Calculated properties

At the GW (G0W0@PBE) level, cubic sodium selenoantimonate (under biaxial strain of +1.5% in the (001) plane) shows a computed smallest direct gap of 2.254 eV. According to HSE06@PBE, K2PtBr4 (P4/mmm) (-2% biaxial strain in the (001) plane) has a computed smallest direct gap of 2.780 eV. At the DFT (PBEsol) level, cubic gallium phosphide (pressure: 4 GPa) shows a computed smallest direct gap of 2.174 eV. As measured, GaP (F-43m) at ambient pressure has a smallest direct gap of 2.9 eV (300 K). According to BLYP, TiSiC$_{2}$ (P$\bar{4}$m2) has a computed smallest direct gap of 0.470 eV. According to optB88-vdW, rock-salt SrS (Fm-3m) (+2.4% uniaxial strain along [111]) has a computed smallest direct gap of 3.273 eV. As measured, unstrained SrS (NaCl type, Fm-3m) has a smallest direct gap of 4.83 eV (single crystal, 2 K, direct gap at X point). According to GW (G0W0@PBEsol), InBN2 (P-4m2) (-1% biaxial strain in the (001) plane) has a computed smallest direct gap of 1.630 eV. At the HSE06@PBE level, wurtzite AlN (P63mc) (-2.25% biaxial strain in the (0001) plane, other dimensions held) shows a computed smallest direct gap of 6.114 eV. As measured, unstrained AlN (hexagonal, P63mc) has a band gap of 6.0 eV. At the HSE03 level, SnSiO$_{4}$ (Cmmm) shows a computed smallest direct gap of 3.693 eV.